We ran MS2 on D023 hafnium trialuminide (I4/mmm) and found that its DOS near EF (about ±0.4 eV) is 0.272 states/eV per atom.
We ran PBE+D3(BJ) on triclinic S2 Se4 Sn3 (P1̄) and found that its average volume per atom is 25 A^3/atom.